| Compound | System | Theory | Remark | Result |
|---|---|---|---|---|
| Mo(110), with half a layer of O in threefold hollows (2×1) | one impact of a neutral 25 eV Xe atom, incident along the normal, on a line that passes 0.97 Å from Mo 0.1 Å below the top and 1.70 Å from Mo at the top, slab at 0 K | r²SCAN molecular dynamics | not checked against measurements; one trajectory, not a mean | E_kin(reflected Xe) 1.87 eV; reflected Xe energy as a percentage of its incident energy 7.5 %; exit angle of the scattered Xe from the surface normal 15 degrees; scattering angle θ of reflected xenon (from the direction of incidence) 165 degrees |
| pristine monoclinic HfO₂(-111) | one impact of a neutral 25 eV Xe atom, normal incidence, aimed 0.1 Å from the highest Hf atom, on a line passing 1.69 Å from O at the top and 0.10 Å from Hf 0.9 Å below the top, slab at 0 K | r²SCAN molecular dynamics | not checked against measurements; the total energy wasn't well conserved; one trajectory, not a mean | E_kin(reflected Xe) 2.53 eV; reflected Xe energy as a percentage of its incident energy 10.1 % |